Simulation summary

With HSE, we obtain for Hf-site Lu in monoclinic hafnium oxide (P21/c) (net spin 2 μB at charge +1 and 1 μB at charge 0) (remark: the same atoms are lower as another defect) a mass-weighted atomic displacement between the relaxed +1 and 0 charge states of 3.05 amu^½ Å and a maximum displacement of any atom between the q = +1 and q = 0 geometries of 0.15 angstrom.